First-principles data

| Compound | Space group | Theory | DOS near EF (about ±0.2 eV) [states/eV per atom] |
|---|---|---|---|
| Ta2V3N5 | P-6m2 | r²SCAN | 0.075 |